Computed values

[r2SCAN+rVV10] Rb₃SbBrCl₅ in P1, No. 1, no spin: formation energy from the elements = -1.75 eV atom⁻¹
[DFT (r2SCAN)] TmBiO₃ in R3c, No. 161: formation energy from the elements = -2.60 eV atom⁻¹
[DFT (r2SCAN)] Na2Ba2Pt12Ga3 in C2/m: formation energy from the elements = -0.60 eV atom⁻¹
[DFT (r2SCAN)] Rb₂HgPdF₆ in P2₁/c, No. 14: formation energy from the elements = -2.14 eV atom⁻¹
[r2SCAN+rVV10] Li₂Ba₂ZnAs₄ in Ibam, No. 72: formation energy from the elements = -0.93 eV atom⁻¹
[DFT (r2SCAN)] PbFeO₃ in Pm-3m, No. 221: formation energy from the elements = -1.33 eV atom⁻¹
[DFT (r2SCAN)] Ni₁₆N₃ in R-3m, No. 166: formation energy from the elements = 0.09 eV atom⁻¹
[DFT (PBE)] Zr2AgCd in Fm-3m: formation energy from the elements = -0.01 eV atom⁻¹
[DFT (r2SCAN)] La₃Mn₂Fe₂Si₄ in I-4m2, No. 119: formation energy from the elements = -0.52 eV atom⁻¹
[r2SCAN+rVV10] Li₃GdBr₆ in C2, No. 5: formation energy from the elements = -1.87 eV atom⁻¹
[DFT (PBEsol)] Na₃SbS₃ in R3m, No. 160: formation energy from the elements = -0.84 eV atom⁻¹
[DFT (PBEsol)] TiWP in Pnma, No. 62: formation energy from the elements = -0.80 eV atom⁻¹
[r2SCAN+rVV10] NiFeS₂ in Pccm, No. 49: formation energy from the elements = -0.45 eV atom⁻¹
[r2SCAN+U] Li₄Fe₃CrO₈ in C2/m, No. 12: formation energy from the elements = -2.05 eV atom⁻¹
[r2SCAN+U+rVV10] KFeCl4 in Pm: formation energy from the elements = -1.47 eV atom⁻¹
[DFT (r2SCAN)] YBeB₄ in Pbam, No. 55: formation energy from the elements = -0.48 eV atom⁻¹